Formula	System	Method	Remark	Result
pair of neutral Na and Bi atoms in vacuum	Φ = V/V$_C$, with V$_C$ the bare-nucleus Coulomb repulsion, lowest electronic state found	scalar-relativistic r²SCAN	not checked against measurements; lacks spin-orbit coupling, which matters here	screening function at r = 0.9 Å 0.0131; screening function at r = 1 Å 0.00933; screening function at r = 1.1 Å 0.00663; screening function at r = 1.2 Å 0.00476; screening function at r = 1.3 Å 0.00347; screening function at r = 1.4 Å 0.00256
pair of neutral H and Sr atoms in vacuum	Φ = V/V$_C$, with V$_C$ the bare-nucleus Coulomb repulsion, lowest electronic state found	scalar-relativistic r²SCAN	not checked against measurements	screening function at r = 0.25 Å 0.229; screening function at r = 0.3 Å 0.189; screening function at r = 0.35 Å 0.159; screening function at r = 0.4 Å 0.136; screening function at r = 0.45 Å 0.116; screening function at r = 0.5 Å 0.0992
pair of neutral He and Pd atoms in vacuum	Φ = V/V$_C$, with V$_C$ the bare-nucleus Coulomb repulsion, lowest electronic state found	scalar-relativistic r²SCAN	not checked against measurements	screening function at r = 0.7 Å 0.0344; screening function at r = 0.8 Å 0.0235; screening function at r = 0.9 Å 0.0159; screening function at r = 1 Å 0.0106; screening function at r = 1.1 Å 0.00685; screening function at r = 1.2 Å 0.00431
pair of neutral Tl and Pb atoms in vacuum	Φ = V/V$_C$, with V$_C$ the bare-nucleus Coulomb repulsion, lowest electronic state found	scalar-relativistic r²SCAN	not checked against measurements	screening function at r = 0.45 Å 0.0401; screening function at r = 0.5 Å 0.0312; screening function at r = 0.6 Å 0.0201; screening function at r = 0.7 Å 0.0135; screening function at r = 0.8 Å 0.00920; screening function at r = 0.9 Å 0.00638